[DFT-r2SCAN] Y2Ru3RhSi4 (space group P-4m2): 11 component of the elastic stiffness tensor in Voigt notation = 289 GPa, 12 component of the elastic stiffness tensor in Voigt notation = 123 GPa, 13 component of the elastic stiffness tensor in Voigt notation = 97.1 GPa, 33 component of the elastic stiffness tensor in Voigt notation = 248 GPa, 44 component of the elastic stiffness tensor in Voigt notation = 85.6 GPa, 66 component of the elastic stiffness tensor in Voigt notation = 131 GPa
[DFT-r2SCAN] Sc2HfNi4Ge2Si2 (space group Immm): 11 component of the elastic stiffness tensor in Voigt notation = 280 GPa, 12 component of the elastic stiffness tensor in Voigt notation = 104 GPa, 13 component of the elastic stiffness tensor in Voigt notation = 83.7 GPa, 22 component of the elastic stiffness tensor in Voigt notation = 297 GPa, 23 component of the elastic stiffness tensor in Voigt notation = 73.8 GPa, 33 component of the elastic stiffness tensor in Voigt notation = 302 GPa
[DFT-r2SCAN] Ba2Ga7Al (space group P-4m2): 11 component of the elastic stiffness tensor in Voigt notation = 92.7 GPa, 12 component of the elastic stiffness tensor in Voigt notation = 32.3 GPa, 13 component of the elastic stiffness tensor in Voigt notation = 36.8 GPa, 33 component of the elastic stiffness tensor in Voigt notation = 95.5 GPa, 44 component of the elastic stiffness tensor in Voigt notation = 42.4 GPa, 66 component of the elastic stiffness tensor in Voigt notation = 42.2 GPa
[DFT-r2SCAN] Ti4TaNb2 (space group P-1): 45 component of the elastic stiffness tensor in Voigt notation = -2.5 GPa, 46 component of the elastic stiffness tensor in Voigt notation = 5.3 GPa, 56 component of the elastic stiffness tensor in Voigt notation = 5.2 GPa
[r2SCAN+rVV10] PbPtCl6 (space group R-3m): 11 component of the elastic stiffness tensor in Voigt notation = 16.0 GPa, 12 component of the elastic stiffness tensor in Voigt notation = 6.8 GPa, 13 component of the elastic stiffness tensor in Voigt notation = 23.5 GPa, 33 component of the elastic stiffness tensor in Voigt notation = 85.1 GPa, 44 component of the elastic stiffness tensor in Voigt notation = 25.1 GPa, 14 component of the elastic stiffness tensor in Voigt notation = -10.2 GPa
[r2SCAN+rVV10] C13H18Cl2FeN4O (space group P1): 11 component of the elastic stiffness tensor in Voigt notation = 24.7 GPa, 12 component of the elastic stiffness tensor in Voigt notation = 11.9 GPa, 13 component of the elastic stiffness tensor in Voigt notation = 9.0 GPa, 22 component of the elastic stiffness tensor in Voigt notation = 19.2 GPa, 23 component of the elastic stiffness tensor in Voigt notation = 12.9 GPa, 33 component of the elastic stiffness tensor in Voigt notation = 24.9 GPa
[DFT-r2SCAN] Sc4GeSe3 (space group Cmmm): 44 component of the elastic stiffness tensor in Voigt notation = 43.0 GPa, 55 component of the elastic stiffness tensor in Voigt notation = 81.2 GPa, 66 component of the elastic stiffness tensor in Voigt notation = 41.5 GPa
[r2SCAN+U] Co2Mn3Cr(PO4)6 (space group P1): 24 component of the elastic stiffness tensor in Voigt notation = -6.2 GPa, 25 component of the elastic stiffness tensor in Voigt notation = -6.4 GPa, 26 component of the elastic stiffness tensor in Voigt notation = 19.4 GPa, 34 component of the elastic stiffness tensor in Voigt notation = -9.5 GPa, 35 component of the elastic stiffness tensor in Voigt notation = 10.4 GPa, 36 component of the elastic stiffness tensor in Voigt notation = 4.5 GPa
[DFT-r2SCAN] Ag2GaBSe4 (space group I-4): 16 component of the elastic stiffness tensor in Voigt notation = 0.9 GPa
[DFT-r2SCAN] VW3Mo4 (space group Pmmm): 44 component of the elastic stiffness tensor in Voigt notation = 165 GPa, 55 component of the elastic stiffness tensor in Voigt notation = 114 GPa, 66 component of the elastic stiffness tensor in Voigt notation = 114 GPa
[DFT-r2SCAN] Cu6MnTaSe8 (space group F-43m): 11 component of the elastic stiffness tensor in Voigt notation = 71.5 GPa, 12 component of the elastic stiffness tensor in Voigt notation = 19.0 GPa, 44 component of the elastic stiffness tensor in Voigt notation = 19.3 GPa
[DFT-r2SCAN] HfRh6Al5 (space group Cmmm): 44 component of the elastic stiffness tensor in Voigt notation = 110 GPa, 55 component of the elastic stiffness tensor in Voigt notation = 108 GPa, 66 component of the elastic stiffness tensor in Voigt notation = 113 GPa
[DFT-r2SCAN] Ca2YCu4Ge4 (space group Immm): 11 component of the elastic stiffness tensor in Voigt notation = 170 GPa, 12 component of the elastic stiffness tensor in Voigt notation = 55.6 GPa, 13 component of the elastic stiffness tensor in Voigt notation = 41.5 GPa, 22 component of the elastic stiffness tensor in Voigt notation = 167 GPa, 23 component of the elastic stiffness tensor in Voigt notation = 48.7 GPa, 33 component of the elastic stiffness tensor in Voigt notation = 164 GPa
[r2SCAN+U] MnSc2TiO6 (space group R3): 15 component of the elastic stiffness tensor in Voigt notation = 3.4 GPa
[DFT-r2SCAN] Sr3Au4P2 (space group C2/m): 44 component of the elastic stiffness tensor in Voigt notation = 32.7 GPa, 55 component of the elastic stiffness tensor in Voigt notation = 40.1 GPa, 66 component of the elastic stiffness tensor in Voigt notation = 30.9 GPa, 15 component of the elastic stiffness tensor in Voigt notation = -14.1 GPa, 25 component of the elastic stiffness tensor in Voigt notation = -15.0 GPa, 35 component of the elastic stiffness tensor in Voigt notation = -15.1 GPa
[r2SCAN+rVV10] Sr3Ni (space group Cmcm): 11 component of the elastic stiffness tensor in Voigt notation = 41.1 GPa, 12 component of the elastic stiffness tensor in Voigt notation = 11.2 GPa, 13 component of the elastic stiffness tensor in Voigt notation = 16.0 GPa, 22 component of the elastic stiffness tensor in Voigt notation = 31.2 GPa, 23 component of the elastic stiffness tensor in Voigt notation = 8.9 GPa, 33 component of the elastic stiffness tensor in Voigt notation = 26.9 GPa